the aqueous equilibrium [Sr(C5H7O2)(H2O)6]⁺ ⇌ [Sr(C5H7O2)(OH)(H2O)5] + H⁺, ligand, in any protonation state: acetylacetonate by ωB97M-V/SMD//B3LYP-D4 with no outer waters and a literature proton hydration energy (remark: this method missed its lab check; the method's mean absolute error on like measurements is 4.1 log units) → negative base-10 logarithm of the acid dissociation constant at 25 °C 16.7, ΔG° of reaction at 25 °C 95.6 kJ mol⁻¹
the aqueous equilibrium [Cd(C6H5O7)(H2O)5]⁻ ⇌ [Cd(C6H5O7)(OH)(H2O)2]²⁻ + 2 H2O + H⁺, ligand, in any protonation state: citrate by ωB97M-V/SMD//B3LYP-D4 with 12 explicit outer waters (remark: this method missed its lab check; the method's mean absolute error on like measurements is 1.6 log units) → negative base-10 logarithm of the acid dissociation constant at 25 °C 11.9, ΔG° of reaction at 25 °C 68.1 kJ mol⁻¹